When LuKTe₂ in I4/mcm (in the LuTlTe₂ lattice) is calculated with GGA-PBEsol, the hole conductivity effective mass (directional harmonic mean) is 0.836 m_0.
When α-caustic soda ((001) in-plane biaxial strain of +1.5%) is calculated with PBEsol+D3(BJ), the hole conductivity effective mass (directional harmonic mean) is 1.321 m_0.
When Hf₃ZrO₈ in P4̄m2 is calculated with GGA-PBE (remark: doubtful), the hole conductivity effective mass (directional harmonic mean) is 1.239 m_0.
We ran LDA on Cs₂PbSnBr₆ in Fm3̄m and found that its hole conductivity effective mass (directional harmonic mean) is 0.054 m_0.
When mullite-type Bi₂Al₄O₉ ((001) in-plane biaxial strain of -2%) is calculated with GGA-PBE, the hole conductivity effective mass (directional harmonic mean) is 2.060 m_0, the strain-induced change in total energy is 7.194 meV per atom and the average in-plane normal stress (+ tensile, − compressive) is -4.784 GPa.
When germanium oxide in Ima2 is calculated with GGA-PBEsol (remark: doubtful), the hole conductivity effective mass (directional harmonic mean) is 5.001 m_0.
When NaLaHf₂O₆ in P4/mmm is calculated with r²SCAN (remark: doubtful), the hole conductivity effective mass (directional harmonic mean) is 1.652 m_0.
When La2BiAlO6 in P-6m2 is calculated with AM05, the hole conductivity effective mass (directional harmonic mean) is 1.061 m_0.
When AlB₃N₄ in Imm2 (pressurized to 3 GPa) is calculated with PBE+D3(BJ) (remark: doubtful), the hole conductivity effective mass (directional harmonic mean) is 1.165 m_0.
We ran LDA on antimony sulfide bromide in Pnma and found that its hole conductivity effective mass (directional harmonic mean) is 0.766 m_0.
When K₄HF₃ in P4/mmm is calculated with PBE+D3(BJ), the hole conductivity effective mass (directional harmonic mean) is 1.550 m_0.
We ran r²SCAN on Cu2GeO2 in C2/c (remark: doubtful) and found that its hole conductivity effective mass (directional harmonic mean) is 1.417 m_0.
When zinc metavanadate in C2 is calculated with GGA-PBE (remark: doubtful), the hole conductivity effective mass (directional harmonic mean) is 2.894 m_0.
When ZrSi₃C₄ in P3m1 is calculated with GGA-PBEsol, the hole conductivity effective mass (directional harmonic mean) is 0.209 m_0.
When HfSnGe₂O₈ in Cmm2 ((010) in-plane biaxial strain of -2.4%) is calculated with LDA, the hole conductivity effective mass (directional harmonic mean) is 1.633 m_0.
When ZnSnO₂ in I4mm is calculated with LDA, the hole conductivity effective mass (directional harmonic mean) is 0.516 m_0, the elastic stiffness constant C11 is 127.8 GPa, the elastic stiffness constant C12 is 130.4 GPa, the elastic stiffness constant C13 is 57.74 GPa and the elastic stiffness constant C33 is 164.2 GPa.
We ran r²SCAN on K5AgS3 in P-62m (remark: doubtful) and found that its hole conductivity effective mass (directional harmonic mean) is 4.107 m_0.
We ran SCAN on wurtzite carborundum (sheared by +2.25% between the [11̄00] and [0001] axes) and found that its hole conductivity effective mass (directional harmonic mean) is 0.656 m_0, its strain-induced change in total energy is 2.749 meV per atom and its shear stress σs is 3.716 GPa. As measured, unstrained SiC (α, hexagonal, P63mc) has a hole mass of 1 m_e.
When cubic boron monoarsenide is calculated with r²SCAN, the hole conductivity effective mass (directional harmonic mean) is 0.220 m_0.
When BiSbSTe₂ in R3m ((0001) in-plane biaxial strain of +2.4%) is calculated with PBE+D3(BJ), the hole conductivity effective mass (directional harmonic mean) is 0.134 m_0, the strain-induced change in total energy is 7.577 meV per atom and the average in-plane normal stress (+ tensile, − compressive) is 1.677 GPa.
We ran GGA-PBEsol on Zn4Se2STe in Pm and found that its hole conductivity effective mass (directional harmonic mean) is 0.234 m_0.
When NaAuRe2O8 in I-4 is calculated with LDA+U (remark: doubtful), the hole conductivity effective mass (directional harmonic mean) is 2.940 m_0.
We ran GGA-PBEsol on SnSi₄Ge₅ in Cm (remark: doubtful: the gap is so narrow that the bands may be inverted) and found that its hole conductivity effective mass (directional harmonic mean) is 0.117 m_0.
When Cd₄Zn₂Se₃Te₃ in Cm (uniaxial strain ∥ [010]: -3.6%) is calculated with GGA-PBE, the hole conductivity effective mass (directional harmonic mean) is 0.126 m_0, the strain-induced change in total energy is 6.183 meV per atom and the uniaxial tensile stress (negative in compression) is -1.728 GPa.
When a two-dimensional structure of tin(II) sulfide (in the SnSe lattice) is calculated with GGA-PBE (remark: doubtful: a control may not isolate what it is meant to, or may not be quite as described), the hole conductivity effective mass (directional harmonic mean) is 1.404 m_0.
When AlB₄N₅ in Cm is calculated with LDA (remark: doubtful), the hole conductivity effective mass (directional harmonic mean) is 1.067 m_0.
We ran GLLB-SC on Sr₃GeTe in P3m1 (remark: doubtful) and found that its hole conductivity effective mass (directional harmonic mean) is 0.686 m_0.
We ran GGA-PBEsol on CdZnGeO₄ in Imma ((010) in-plane biaxial strain of +1.5%) (remark: doubtful) and found that its hole conductivity effective mass (directional harmonic mean) is 2.690 m_0.
We ran GGA-PBE on YGa₂N₃ in Cmcm and found that its hole conductivity effective mass (directional harmonic mean) is 0.276 m_0.
We ran GGA-PBEsol on LaBiAl₂O₆ in R32 and found that its hole conductivity effective mass (directional harmonic mean) is 1.823 m_0.
When Cu₂CdSiSe₄ in I4̄ is calculated with PBE+D3(BJ), the hole conductivity effective mass (directional harmonic mean) is 0.158 m_0.
We ran GGA-PBEsol on Sn₅CdO₆ in Cm (remark: doubtful) and found that its hole conductivity effective mass (directional harmonic mean) is 1.427 m_0.